Task: estimate the PBEsol ΔSCF on r2SCAN+rVV10 geometries result for a surface Ir atom (bonded to 9 Ir, and to C of the adsorbate; 1.2 Å below the adsorbate-free surface's top heavy atom; one of 2 alike) beside reacted Mo(CO)6 (split into C5MoO5 (on Ir and O) and CO (on Ir)) on (2×2) phase of fcc-site O on Ir(111) at 1/4 ML coverage (coverage 0.98 per nm²) (remark: its lab check passed, but had no case like this; other products may be lower).
Answer: binding energy E_b of the iridium 4f7/2 level with respect to the Fermi energy after calibration to one experimental line 60.40 eV and ΔBE(Ir 4f7/2) vs. the substrate peak -0.40 eV